First-principles data

## Ge(110), with one H on each top Ge atom, etch step (*Ge)(*GeH)2GeF + HF(g) + H2O(g) → (*Ge)(*GeH)GeF2 + *GeH2 + H2O(g) (HF breaking the Ge-Ge chain bond, with H2O as the proton's relay), 1.36 nm² cell
rev-vdW-DF2//r2SCAN+rVV10 results
remark: r2SCAN+rVV10 missed its lab check on barriers
activation barrier (from the adsorbed state): 2.14 eV
transition-state energy (relative to the separated reactants): 1.23 eV
reverse barrier (from the adsorbed products): 0.98 eV

## CH2CHCHCH2 adsorbed on Al-terminated θ-CuAl2(001)
RPBE//rev-vdW-DF2 results
remark: the same calculation in rev-vdW-DF2 missed its lab check
adsorption energy (negative if bound): -0.89 eV
formation energy (against CH4(g) and H2(g)): 4.18 eV